Computed values

Task: estimate the r2SCAN result for Zn3AsPO8 (P1).
Answer: strong optical absorption onset E_onset at 10 μm⁻¹ 4.934 eV, spectral reflectance at 589 nm 8.581 %, real part of the complex refractive index at 589 nm 1.829, 589 nm extinction coefficient 0.000, real part of the complex refractive index at 193 nm 1.994 and 193 nm extinction coefficient 0.332